First-principles data

## Ni migration along the Σ9 (221)[11̄0] symmetrical tilt grain boundary in fcc Ag
RPBE results
remark: the same calculation in r2SCAN missed its lab check; may depend on the cell's width
minimum activation energy over directions, referenced to bulk diffusion: -0.82 eV
minimum Q_gb plus segregation energy, relative to lattice diffusion: -0.85 eV